Q: What does r²SCAN+rVV10 give for a (0001)-oriented surface of zinc phosphorus triselenide [R-3, rhombohedral] (top layer 3 Se, then P, from the bulk band edges)?
A: The electron affinity is 4.2 eV.

Q: What does HSE give for the (110) surface of ZrSe3 [Cmcm] (ending in Se over Zr, from the bulk band edges)?
A: The electron affinity is 4.4 eV.

Q: What does HSE give for the (011) surface of Ag2NiGaF7 [Imma] (ending in Ag (out of AgNi2Ga) over 3 F, from the bulk band edges)?
A: The electron affinity is 3.9 eV.

Q: What does HSE give for a (112)-oriented surface of Ag2 Be1 S4 Si1 [I-4, tetragonal] (top layer half a plane of S, then 2 S and Ag2BeSi, from the bulk band edges)?
A: The electron affinity is 3.7 eV.

Task: estimate the r²SCAN+U result for a (010)-oriented surface of manganese(III) phosphate [Pnma, orthorhombic] (top layer O, then MnPO2, from the bulk band edges).
Answer: electron affinity 6.7 eV

Task: estimate the r²SCAN result for the (010) surface of NaAlO2 [Pna21] (ending in O over NaAl, from the bulk band edges).
Answer: electron affinity 2.0 eV

Task: estimate the HSE result for a (110)-oriented surface of silicon ditelluride [I-42d, tetragonal] (top layer SiTe2, then SiTe2, from the bulk band edges).
Answer: electron affinity 4.3 eV

Task: estimate the r²SCAN result for a (10-10)-oriented surface of Ga1 In1 O5 Zn2 [P63/mmc, hexagonal] (top layer Zn2O3, then In2Ga2O4, from the bulk band edges).
Answer: electron affinity 4.6 eV

Q: What does r²SCAN give for a (101)-oriented surface of Cu2 O4 Y1 [I41/a, tetragonal] (top layer O, then O and 3 Cu, from the bulk band edges)?
A: The electron affinity is 6.4 eV.

Task: estimate the r²SCAN result for a (101)-oriented surface of Ba3 Ge1 O5 [I4/mcm, tetragonal] (top layer half a plane of O, then O and Ba, from the bulk band edges).
Answer: electron affinity 0.7 eV

Task: estimate the r²SCAN+U+rVV10 result for a (001)-oriented surface of Br3 Rb1 Ti1 [P-1, triclinic] (top layer RbBr, then 2 Br, from the bulk band edges).
Answer: electron affinity 2.0 eV

Q: What does r²SCAN+U give for the (11-20) surface of Ni2GaSbO6 [R3] (ending in O over O, O and Ni2GaSb, from the bulk band edges)?
A: The electron affinity is 5.5 eV.